Calculated properties

PtIr5S8 in F-43m
functional: DFT-r2SCAN
average Bader charge of Pt: 0.14 e
average Bader charge of Ir: 0.53 e
average Bader charge of S: -0.35 e

Cu2NiAsO6 in C2/c
functional: r²SCAN+U
average Bader charge of Cu: 1.26 e
average Bader charge of Ni: 1.45 e
average Bader charge of As: 2.79 e
average Bader charge of O: -1.13 e

W in Pm-3n
functional: DFT-r2SCAN
average Bader charge of W: 0.00 e

Na2HgF6 in Pnnm
functional: DFT-r2SCAN
average Bader charge of Na: 0.91 e
average Bader charge of Hg: 1.81 e
average Bader charge of F: -0.61 e

C8H24Cl2N2Si4 in P21/c
functional: r²SCAN+rVV10
average Bader charge of N: -2.39 e
average Bader charge of H: 0.03 e
average Bader charge of Si: 3.04 e
average Bader charge of C: -0.82 e
average Bader charge of Cl: -0.80 e

CdNpVO6 in C2/c
functional: r²SCAN+U
average Bader charge of Cd: 1.43 e
average Bader charge of Np: 2.68 e
average Bader charge of V: 2.26 e
average Bader charge of O: -1.06 e

HgSb2S4 in C2/m
functional: r²SCAN+rVV10
average Bader charge of Hg: 0.57 e
average Bader charge of Sb: 1.29 e
average Bader charge of S: -0.79 e

CrO(SO4) in Pnma
functional: r²SCAN+U
average Bader charge of Cr: 2.14 e
average Bader charge of S: 4.13 e
average Bader charge of O: -1.25 e